Computed values

Within r²SCAN with HSE06 band edges, indium-site bismuth ($\mathrm{Bi_{In}}$) in InAl$_3$As$_4$ (space group #215) (chemically ordered alloy) is found to have a most positive stable charge of 2 e and a q$_{min}$ (lowest stable charge state) of 0.00 e.
Germanium-site rhodium ($\mathrm{Rh_{Ge}}$) in cristobalite-like germanium(IV) selenide (space group #122) was studied in DFT-HSE06, where its most positive stable charge equals 1 e and its q$_{min}$ (lowest stable charge state) equals -3 e.
Within DD-RSH-CAM, tellurium-site germanium ($\mathrm{Ge_{Te}}$) in Mg$_3$CdTe$_4$ (space group #215) (chemically ordered alloy) (remark: a further charge may be stable) is found to have a most positive stable charge of 4 e and a q$_{min}$ (lowest stable charge state) of -2 e.
Within DFT-HSE06, Ce on Mo's site in 2H-MoSe2 (space group P63/mmc) (remark: not checked against measurements) is found to have a most positive stable charge of 0.00 e and a q$_{min}$ (lowest stable charge state) of -2 e.
Interstitial P in Si2CN4 (space group Aea2) was studied in r²SCAN with HSE06 band edges (remark: a lower state may be missing; a further charge may be stable), where its most positive stable charge equals 3 e.
Within r²SCAN+rVV10 with HSE06 band edges, Sr on Mo's site in 3R-MoS2 (space group R3m) (remark: a further charge may be stable) is found to have a most positive stable charge of 0.00 e and a q$_{min}$ (lowest stable charge state) of -2 e.
Niobium-site platinum ($\mathrm{Pt_{Nb}}$) in ferroelectric LN was studied in r²SCAN with HSE06 band edges (remark: a charge may not be stable; the carriers may be the host's own; a further charge may be stable), where its most positive stable charge equals 5 e.
Within r²SCAN+rVV10 with HSE06 band edges, selenium-site phosphorus ($\mathrm{P_{Se}}$) in antimonselite (antimony(III) selenide) (4c Wyckoff site, 3 Sb neighbors, mean distance 2.87 Å) (remark: this method missed its lab check) is found to have a most positive stable charge of 1 e and a q$_{min}$ (lowest stable charge state) of -1 e.